CsHg2InSe4 in I222 / SOGGA / orientationally averaged electronic relative permittivity εr,∞ 5.405 / zero-frequency electronic refractive index (directional average) 2.325
RbO8 in P4/mmm, neutral native Rb interstitial, supercell size: 36 atoms, chemical potential limit: Rb-rich / TM (remark: doubtful: it includes the strain energy of another functional's geometry) / defect formation enthalpy ΔHf -1.84 eV